DFT results

AgCuHgSnTe4 (I-4), Mg at the Cu position, substituted fraction x = 1/5 by r2SCAN => lattice constant a 6.450 Å, cell length c 12.57 Å, mean dopant-site bond length (CN = 4) 2.793 Å, ΔV/V (per-atom volumes) 1.889 %
C15 TiCo2 (Fd-3m), Be substituting for Co, 1 in 16 by r2SCAN => lattice constant a 6.562 Å, mean dopant-site bond length (CN = 6) 2.268 Å, ΔV/V (per-atom volumes) -0.749 %
AgIn3As2Se2 (P-4m2) by r2SCAN => lattice constant a 4.289 Å, cell length c 12.31 Å
ScPdAg (I4mm), Pt at the Pd position, substituted fraction x = 1/9 by r2SCAN => lattice constant a 3.448 Å, cell length c 8.916 Å, mean dopant-site bond length (CN = 14) 3.041 Å, ΔV/V (per-atom volumes) 0.057 %
Mg3V2O8 (Cmce), Bi substituting for Mg (site 2 of 2), 1 in 6 by r2SCAN => lattice constant a 6.264 Å, b-axis lattice constant 11.69 Å, cell length c 8.326 Å, mean dopant-site bond length (CN = 6) 2.320 Å, ΔV/V (per-atom volumes) 6.607 %
K2MoO2S2 (C2/c), Sb at the S position, substituted fraction x = 1/8 by r2SCAN => lattice constant a 11.37 Å, b-axis lattice constant 7.009 Å, cell length c 9.740 Å, ⟨d_NN⟩ at the dopant site 2.623 Å, ΔV/V (per-atom volumes) 2.511 %
geikielite (MgTiO3) (R-3), Fe at the Ti position, substituted fraction x = 1/8 by r2SCAN => lattice constant a 5.046 Å, cell length c 13.86 Å, mean dopant-site bond length (CN = 6) 1.959 Å, ΔV/V (per-atom volumes) -0.429 %
PuP (Fm-3m) by PBEsol => lattice constant a 5.573 Å, crystal density 10.56 g/cm^3, average distance from each atom to its closest neighbor 2.786 Å, average distance d_avg from P to the 6 nearest atoms 2.786 Å; vs measured: a = 5.66 Å (rock-salt, 300 K), density = 9.88 g/cm³ (NaCl type)
Sr2Ag3AlSn4 (P-4m2) by r2SCAN => lattice constant a 4.543 Å, cell length c 12.26 Å, crystal density 6.568 g/cm^3, average distance from each atom to its closest neighbor 2.916 Å, average distance d_avg from Al to the 4 nearest atoms 2.811 Å
MgZr2N3 (Pnma), Zn substituting for Mg, 1 in 8 by r2SCAN => lattice constant a 6.401 Å, b-axis lattice constant 4.529 Å, cell length c 9.582 Å, mean dopant-site bond length (CN = 6) 2.292 Å, ΔV/V (per-atom volumes) 0.019 %
MgYAuAg (F-43m) by PBEsol => lattice constant a 6.859 Å, crystal density 8.605 g/cm^3, average distance from each atom to its closest neighbor 2.970 Å, minimum interatomic distance 2.970 Å
infinite-layer CaCuO2, Ge at the Cu position, substituted fraction x = 1/8 by r2SCAN => lattice constant a 3.865 Å, cell length c 3.148 Å, mean dopant-site bond length (CN = 4) 1.840 Å, ΔV/V (per-atom volumes) 1.171 %
AuPSe4 (P-1), Ge at the P position, substituted fraction x = 1/6 by r2SCAN+D3(BJ) => lattice constant a 5.937 Å, b-axis lattice constant 7.261 Å, cell length c 8.262 Å, mean dopant-site bond length (CN = 4) 2.355 Å, ΔV/V (per-atom volumes) -0.211 %
InGa3P2As2 (R3m) by r2SCAN => lattice constant a 4.003 Å, cell length c 39.47 Å
NbWAlC (P-3m1), Hg at the Al position, substituted fraction x = 1/8 by r2SCAN => lattice constant a 3.063 Å, cell length c 13.79 Å, mean dopant-site bond length (CN = 12) 2.974 Å, ΔV/V (per-atom volumes) 1.126 %
Cd3HgTe4 (Amm2) by r2SCAN => lattice constant a 4.659 Å, b-axis lattice constant 9.284 Å, cell length c 13.07 Å